Computed values

Compound	Symmetry	Case	Theory	Result
Sr2Bi2O5	Pnma, no. 62	germanium on the bismuth site (site 1 of 2), 1 out of 8	DFT (PBEsol)	net μ_spin per cell 1 Bohr magnetons; maximum spin magnetic moment on a single atom 0.123 Bohr magnetons
WMoCu2Al8	P312	Zn substituting for Al (next to 6 Al, 3 Cu and 3 W), 1 in 24	DFT (r2SCAN)	DOS near EF (about ±0.4 eV) 0.527 states/eV per atom